Computed values

- HgSnSTe in I-4m2: DFT-PBEsol reflectance at 589 nm 60.18 %, index of refraction at 589 nm 3.754, index of refraction at 193 nm 1.296, k at 193 nm 1.736
- manganese ditelluride (MnTe2) in Cmce: DFT (LDA) density of states within about 0.2 eV of the Fermi energy 0.696 states/eV per atom, spin polarisation near the Fermi level -45.01 %, maximum spin magnetic moment on a single atom 2.282 Bohr magnetons [experiment: MnTe2 (pyrite, Pa-3): ordered moment 5 μB (for Mn)]
- ZnW2C in R-3m: DFT-PBEsol mean atomic volume 13 A^3/atom
- diniobium nitride (Nb2N) in I4_1/amd: DFT (LDA) density of states within about 0.2 eV of the Fermi energy 0.529 states/eV per atom
- ZnSn4Se2Te3 in R3m: PET-OMAD-S (machine-learned potential) lowest zone-center optical phonon frequency (negative if imaginary) 28.61 cm⁻¹
- Rb4K8SbAsBi2 in Imm2, at p = 4 GPa: WC theoretical band-gap energy 0.4 eV
- CuCo7 in Fm-3m, keeping the Pd7Cu lattice: DFT-PBEsol bulk modulus B 29 GPa
- C10H10Br2N2 in P-1, at p = 3 GPa: HISS (remark: doubtful) directionally averaged hole effective mass (harmonic mean) 2.124 m_0
- RuAuF6 in R-3: TM net magnetization 0.4 μB per atom
- C5H5NO3S in P21/c: rVV10 electron band mass 2.26 m_0
- Pd4Pt3Fe8Mn in P4mm: HSE12s theoretical band-gap energy 0.0 eV
- yttrium heptatantalate (YTa7O19) in P-6c2, +1.5% biaxial strain in (0001), no Poisson relaxation: DFT-PBEsol theoretical lowest direct band-gap energy E_dir 3.228 eV